DFT results

Compound  Functional  Remark  lg(k<sub>fwd</sub>/s⁻¹) at 200 °C  lg(k<sub>fwd</sub>/s⁻¹) at 300 °C  lg(k<sub>fwd</sub>/s⁻¹) at 400 °C  log10 of the site-normalized backward rate constant in s⁻¹ at unit coverages, 300 °C
reaction Ti(N(CH3)2)* → Ti* + N(CH3)2* on Si-terminated C49-TiSi2(021) (axes a < c < b)  harmonic transition-state theory on rev-vdW-DF2  this method missed its lab check on barriers  -3.5  -0.9  0.9  3.4